First-principles data

With transition-state theory on r2SCAN-D4//PBE0-D3(BJ), we obtain for the gas-phase reaction MoF4 + H2 → MoHF3 + HF (remark: not checked against measurements; oxidative addition wasn't searched) a log10 of the pseudo-first-order rate coefficient (s⁻¹) at 200 °C under 100 Pa of the co-reactant of -8.2, a log10 of the pseudo-first-order rate coefficient (s⁻¹) at 300 °C under 100 Pa of the co-reactant of -5.9 and a log10 of the pseudo-first-order rate coefficient (s⁻¹) at 400 °C under 100 Pa of the co-reactant of -4.4.